Calculated properties

dielectric-dependent range-separated hybrid r²SCAN gives W_ad on free-standing ML 2H-MoSe$_2$ (remark: the same atoms are lower as another defect; such values missed their lab check) a (2+/+) charge transition level above the VBM of -0.01 eV, a (2+/+) charge transition level below the CBM of 2.44 eV, a vacuum-referenced (+2/+1) charge transition level of -5.99 eV, a (+/0) charge transition level above the VBM of 0.88 eV, a (+/0) charge transition level below the CBM of 1.56 eV and a vacuum-referenced (+1/0) charge transition level of -5.11 eV.